According to r2SCAN+U, Cr3O24Ta8 in Pmm2, #25 (remark: without scattering by electrons or spins; metallic, and in good metals electrons carry most of the heat; the lattice part leaves out scattering by electrons, so may be too high) has an orientation-averaged κ_ph at 300 K with all elements monoisotopic (Boltzmann transport, r2SCAN with a Hubbard U correction) of 5.65 W m-1 K-1.
At the r2SCAN+U level, Fe2O4Si in Pnma, #62 (remark: without scattering by spins) shows an orientation-averaged κ_ph at 300 K with all elements monoisotopic (Boltzmann transport, r2SCAN with a Hubbard U correction) of 4.10 W m-1 K-1.